Calculated properties

Task: estimate the r2SCAN + Landauer transport result for substitutional Zn (on Si) at the (131) twin interface in Strukturbericht C54 TiSi2 (1.37 at./nm² of solute, a < b < c) (remark: this method missed its lab check on pure metals' clean boundaries; may not be converged).
Answer: RA_doped − RA_clean -0.12 fΩ m², RA 1.82 fΩ m², electron reflection coefficient R (mean) 53.1 % and Landauer conductance per unit area 0.2921 ×10¹⁵ S/m²

Task: estimate the LDA + Landauer transport result for Mn substituting for Cu at the Σ5 (310)[001] symmetric tilt grain boundary in θ-CuAl2 (solute concentration per unit boundary area: 1.1 nm⁻²) (remark: the same calculation in r2SCAN missed its lab check on pure metals' clean boundaries; may include another fault beside the boundary; the solute hardly binds there; the solute's site lies off the boundary plane; the functionals differ widely on the added resistance; what a magnetic solute adds depends strongly on the functional; the functionals differ on the solute's moment; may not be converged).
Answer: RA_doped − RA_clean 0.188 fΩ m², RA 0.620 fΩ m², electron reflection coefficient R (mean) 37.5 % and Landauer conductance per unit area 0.6049 ×10¹⁵ S/m²

Task: estimate the r2SCAN + Landauer transport result for Ru at the Σ9 (114)[1-10] symmetric tilt grain boundary in fcc Ir (substituting for Ir, 0.8 solute atoms per nm²) (remark: this method missed its lab check on pure metals' clean boundaries; a lower structure may exist; the solute hardly binds there; the solute's site lies off the boundary plane; may not be converged).
Answer: RA_doped − RA_clean 0 fΩ m², RA 0.550 fΩ m², electron reflection coefficient R (mean) 52.9 % and Landauer conductance per unit area 0.9621 ×10¹⁵ S/m²

Task: estimate the PBEsol + Landauer transport result for the Σ5 (310) symmetric tilt grain boundary about the [001] axis in L12 Al3Sc, with Ni substituting for Al (solute concentration per unit boundary area: 1.89 nm⁻²) (remark: the same calculation in r2SCAN missed its lab check on pure metals' clean boundaries; may not be converged).
Answer: RA_doped − RA_clean 0.16 fΩ m², RA 1.92 fΩ m², electron reflection coefficient R (mean) 52.7 % and Landauer conductance per unit area 0.2748 ×10¹⁵ S/m²

Task: estimate the LAK + Landauer transport result for B at the Σ3 (112)[1-10] symmetric tilt grain boundary (coherent twin) in bcc W (interstitial impurity, 1.36 impurity atoms per nm²) (remark: the same calculation in r2SCAN missed its lab check on pure metals' clean boundaries; may not be converged).
Answer: RA_doped − RA_clean 0.020 fΩ m², RA 1.13 fΩ m², electron reflection coefficient R (mean) 45.2 % and Landauer conductance per unit area 0.4006 ×10¹⁵ S/m²

Task: estimate the PBEsol + Landauer transport result for Zn at the symmetric (11-21)[1-100] tilt GB in Ru (hcp) (solute in place of Ru, solute density per area 4.77 nm⁻²) (remark: the same calculation in r2SCAN missed its lab check on pure metals' clean boundaries; the solute changed the boundary's structure; may not be converged).
Answer: RA_doped − RA_clean 0.229 fΩ m², RA 0.627 fΩ m², electron reflection coefficient R (mean) 49.5 % and Landauer conductance per unit area 0.7901 ×10¹⁵ S/m²

Task: estimate the LAK + Landauer transport result for Al-site Cl in the Σ5 (210)/[001] symmetric tilt GB of RuAl with the CsCl structure (solute concentration per unit boundary area: 2.51 nm⁻²) (remark: the same calculation in r2SCAN missed its lab check on pure metals' clean boundaries; may not be converged).
Answer: RA_doped − RA_clean 0.090 fΩ m², RA 2.04 fΩ m², electron reflection coefficient R (mean) 73.1 % and Landauer conductance per unit area 0.3578 ×10¹⁵ S/m²

Task: estimate the LAK + Landauer transport result for the Mo-doped Σ9 (221)[1-10] symmetric tilt grain boundary in fcc Rh (solute in place of Rh, solute density per area 1.15 nm⁻²) (remark: the same calculation in r2SCAN missed its lab check on pure metals' clean boundaries; may not be converged).
Answer: RA_doped − RA_clean 0.045 fΩ m², RA 0.442 fΩ m², electron reflection coefficient R (mean) 50.1 % and Landauer conductance per unit area 1.134 ×10¹⁵ S/m²

Q: What does PBEsol + Landauer transport give for W on the Al site at the Σ3 (111)[1-10] symmetric tilt grain boundary of CsCl-type NiAl (solute concentration per unit boundary area: 7.04 nm⁻²) (remark: the same calculation in r2SCAN missed its lab check on pure metals' clean boundaries; may not be converged)?
A: The RA_doped − RA_clean is 0.774 fΩ m², the RA is 1.45 fΩ m², the electron reflection coefficient R (mean) is 61.1 % and the Landauer conductance per unit area is 0.4207 ×10¹⁵ S/m².

Task: estimate the PBEsol + Landauer transport result for Si at the grain boundary of a Σ5 (001) twist bicrystal of fcc Cu (solute in place of Cu, solute density per area 3.13 nm⁻²) (remark: the same calculation in r2SCAN missed its lab check on pure metals' clean boundaries; the solute changed the boundary's structure; may not be converged).
Answer: RA_doped − RA_clean 0.13 fΩ m², RA 0.290 fΩ m², electron reflection coefficient R (mean) 24.4 % and Landauer conductance per unit area 0.8395 ×10¹⁵ S/m²

Q: What does LAK + Landauer transport give for Ni in the Σ = 5 (210) symmetric tilt boundary of fcc Al, tilt axis [001] (interstitial impurity, 1.12 impurity atoms per nm²) (remark: the same calculation in r2SCAN missed its lab check on pure metals' clean boundaries; may not be converged)?
A: The RA_doped − RA_clean is 0.027 fΩ m², the RA is 0.477 fΩ m², the electron reflection coefficient R (mean) is 39.8 % and the Landauer conductance per unit area is 0.8339 ×10¹⁵ S/m².

Q: What does r2SCAN + Landauer transport give for phosphorus substituted for silicon at the (101) twin boundary in MnP-structured NiSi (solute concentration per unit boundary area: 0.99 nm⁻²) (remark: this method missed its lab check on pure metals' clean boundaries; a lower structure may exist; may not be converged)?
A: The RA_doped − RA_clean is -0.030 fΩ m², the RA is 1.65 fΩ m², the electron reflection coefficient R (mean) is 50.7 % and the Landauer conductance per unit area is 0.3078 ×10¹⁵ S/m².